DFT results

rutile (TiO₂), [110], [001] shear strain component = +3.6% by DFT-PBEsol (remark: doubtful: two programs disagree under PBEsol) -> lowest Γ-point phonon frequency excluding acoustic modes (imaginary reported as negative) -66.09 cm⁻¹
monoclinic AgHg₂InTe₃Se (Cm) by DFT-PBEsol -> enthalpy of formation -0.21 eV per atom
tetragonal Ca₄AsSbO (I4mm) by MS2 (remark: doubtful: it includes the strain energy of another functional's geometry) -> enthalpy of formation -1.74 eV per atom
orthorhombic ordered Sr₀.₅Ca₀.₅Ir₂Ge₂ (Cmmm), +1.5% (001) biaxial strain, out-of-plane dimension fixed by BEEF-vdW -> calculated band gap E_g 0.00 eV